DFT results

| crystal | space group | case | method | result |
|---|---|---|---|---|
| orthorhombic SnPd<sub>2</sub> (101) surface | #62 | Sn termination above Pd and 2 Pd | DFT (r2SCAN) | outward displacement of the outermost Sn atoms relative to the slab centre -0.10 Å |
| orthorhombic SiTe<sub>2</sub> (110) surface | #72 | Te termination above Te and 2 Si | r²SCAN+rVV10 | outward displacement of the outermost Te atoms relative to the slab centre -0.01 Å |
| triclinic NbCuO<sub>3</sub>F (100) surface | #2 | F termination above CuNbO<sub>2</sub> | DFT (r2SCAN) | outward displacement of the outermost F atoms relative to the slab centre 1.26 Å |
| monoclinic PtTa<sub>2</sub>Se<sub>7</sub> (20-1) surface | #12 | Se (out of TaSe) termination above a half-occupied layer of Se, Ta, Se, a half-occupied layer of Se, Pt, Se, Se, Ta (out of TaSe) and Se | r²SCAN+rVV10 | outward displacement of the outermost Se atoms relative to the slab centre -0.29 Å |
| tetragonal LaAsO<sub>4</sub> (001) surface | #88 | 2 O termination above LaAs | DFT (r2SCAN) | outward displacement of the outermost O atoms relative to the slab centre -0.05 Å |
| SrZnTi2O6 | C2/c | (010) surface, ending in Zn over 2 O and Sr | DFT (r2SCAN) | outward displacement of the outermost Zn atoms relative to the slab centre -0.75 Å |
| tetragonal Al<sub>2</sub>GaCo<sub>3</sub> (100) surface | #123 | a half-occupied layer of GaAl<sub>2</sub> termination above 3 Co | DFT (r2SCAN) | outward displacement of the outermost Ga atoms relative to the slab centre -0.17 Å; outward displacement of the outermost Al atoms relative to the slab centre -0.16 Å |
| tetragonal BeGeSb<sub>2</sub> (110) surface | #122 | Sb termination above BeGe | r²SCAN+rVV10 | outward displacement of the outermost Sb atoms relative to the slab centre 0.11 Å |
| rock-salt MnN (210) surface | #225 | MnN termination above MnN | DFT (r2SCAN) | outward displacement of the outermost Mn atoms relative to the slab centre -0.06 Å; outward displacement of the outermost N atoms relative to the slab centre -0.12 Å |
| hexagonal Rh<sub>5</sub>B<sub>4</sub> (0001) surface | #194 | Rh termination above B | DFT (r2SCAN) | outward displacement of the outermost Rh atoms relative to the slab centre 0.00 Å |
| orthorhombic RuScGe<sub>2</sub> (100) surface | #55 | 2 Sc termination above ScGe<sub>2</sub> | DFT (r2SCAN) | outward displacement of the outermost Sc atoms relative to the slab centre -0.19 Å |
| orthorhombic UTeSe (101) surface | #62 | Te termination above U | r²SCAN+rVV10 | outward displacement of the outermost Te atoms relative to the slab centre 0.23 Å |
| monoclinic Ga<sub>2</sub>Co<sub>2</sub>La<sub>2</sub>C (100) surface | #12 | a half-occupied layer of C termination above La | DFT (r2SCAN) | outward displacement of the outermost C atoms relative to the slab centre -1.11 Å |
| monoclinic Ni<sub>5</sub>Ba<sub>2</sub>Ge<sub>4</sub> (20-1) surface | #12 | Ni termination above Ba | DFT (r2SCAN) | outward displacement of the outermost Ni atoms relative to the slab centre -0.23 Å |
| orthorhombic Al<sub>3</sub>Ca<sub>2</sub>Si<sub>4</sub> (010) surface | #36 | Al termination above 2 Si | DFT (r2SCAN) | outward displacement of the outermost Al atoms relative to the slab centre -0.26 Å |
| rhombohedral NdNaS<sub>2</sub> (10-11) surface | #166 | a half-occupied layer of Na termination above S | DFT (r2SCAN) | outward displacement of the outermost Na atoms relative to the slab centre -0.36 Å |
| cubic UCoBa<sub>2</sub>O<sub>6</sub> (111) surface | #225 | a half-occupied layer of Co termination above BaO<sub>3</sub> | r²SCAN+U | outward displacement of the outermost Co atoms relative to the slab centre -0.66 Å |
| tetragonal Pd<sub>2</sub>CaGe<sub>2</sub> (101) surface | #139 | a half-occupied layer of Ca termination above Pd | DFT (r2SCAN) | outward displacement of the outermost Ca atoms relative to the slab centre -0.36 Å |
| trigonal Sc<sub>10</sub>Ge<sub>6</sub>C (0001) surface | #162 | a half-occupied layer of Sc termination above 3 Ge | DFT (r2SCAN) | outward displacement of the outermost Sc atoms relative to the slab centre -0.14 Å |
| hexagonal Nb<sub>4</sub>TiS<sub>8</sub> (10-10) surface | #194 | a half-occupied layer of Nb termination above 2 S, 2 S, TiNb<sub>2</sub>, 2 S, 2 S, 2 Nb and 2 S | DFT (r2SCAN) | outward displacement of the outermost Nb atoms relative to the slab centre -0.22 Å |
| orthorhombic ordered Mg<sub>0.75</sub>Hg<sub>0.25</sub>Se (110) surface | #31 | MgSe termination above MgSe and MgSe | r²SCAN+rVV10 | outward displacement of the outermost Mg atoms relative to the slab centre -0.52 Å; outward displacement of the outermost Se atoms relative to the slab centre 0.16 Å |
| cubic Co<sub>4</sub>MgTb (100) surface | #216 | a half-occupied layer of Mg termination above 2 Co | DFT (r2SCAN) | outward displacement of the outermost Mg atoms relative to the slab centre 0.00 Å |
| triclinic TiCrIn<sub>2</sub>F<sub>8</sub> (-111) surface | #2 | F termination above F and F | r²SCAN+U+rVV10 | outward displacement of the outermost F atoms relative to the slab centre -0.10 Å |
| eitelite Na<sub>2</sub>MgC<sub>2</sub>O<sub>6</sub> (01-15) surface | - | O termination above O and O | DFT (r2SCAN) | outward displacement of the outermost O atoms relative to the slab centre -0.15 Å |
| triclinic C<sub>16</sub>H<sub>12</sub>MnN<sub>2</sub>O<sub>4</sub> (112) surface | #2 | H (out of CH) termination above O (out of OH<sub>2</sub>), N, a half-occupied layer of C, H, 2 H (out of OH<sub>2</sub>), C (out of CH) and C | r²SCAN+rVV10 | outward displacement of the outermost H atoms relative to the slab centre 0.47 Å |
| triclinic C<sub>18</sub>H<sub>20</sub>Cu<sub>2</sub>I<sub>2</sub>N<sub>2</sub>O<sub>4</sub>S<sub>2</sub> (01-2) surface | #2 | H termination above H, O, C, H, H, HI, CH, H, C<sub>2</sub>OH and CNS | r²SCAN+rVV10 | outward displacement of the outermost H atoms relative to the slab centre 0.02 Å |
| YPd2B2C | I4/mmm | (101) surface, ending in half a plane of Y over Pd | DFT (r2SCAN) | outward displacement of the outermost Y atoms relative to the slab centre -0.42 Å |
| rhombohedral NbCu<sub>3</sub>SeS<sub>3</sub> (11-20) surface | #160 | a half-occupied layer of Cu<sub>2</sub>S<sub>2</sub> termination above CuNbSeS | DFT (r2SCAN) | outward displacement of the outermost S atoms relative to the slab centre 0.01 Å; outward displacement of the outermost Cu atoms relative to the slab centre -0.38 Å |
| monoclinic In<sub>2</sub>Sr<sub>2</sub>O<sub>5</sub> (100) surface | #12 | O termination above SrO | DFT (r2SCAN) | outward displacement of the outermost O atoms relative to the slab centre -0.08 Å |
| monoclinic CuTbS<sub>2</sub> (102) surface | #14 | Cu termination above Tb | DFT (r2SCAN) | outward displacement of the outermost Cu atoms relative to the slab centre -0.81 Å |
| β-FeB (001) surface | #62 | FeB termination above FeB | DFT (r2SCAN) | outward displacement of the outermost Fe atoms relative to the slab centre -0.07 Å; outward displacement of the outermost B atoms relative to the slab centre -0.14 Å |
| monoclinic Sc<sub>5</sub>SiO<sub>5</sub> (110) surface | #12 | a half-occupied layer of Sc termination above O | DFT (r2SCAN) | outward displacement of the outermost Sc atoms relative to the slab centre -0.16 Å |